| Compound | Symmetry | Case | Method | Remark | Quadrupole interaction constant eQV_zz/h for zirconium-91 [MHz] | ηQ |
|---|---|---|---|---|---|---|
| monoclinic ZrO2 | P21/c | Sr on Zr's site next to a vacancy of O, charge -1, spin 1/2, on the O site with 3 Zr at a mean 2.09 Å, about C1 symmetry, nucleus: Zr with 7 O at 2.04 to 2.29 Å, 3.53 Å from the atom with the most spin | HSE06 | not checked against measurements | -22.4 | 0.66 |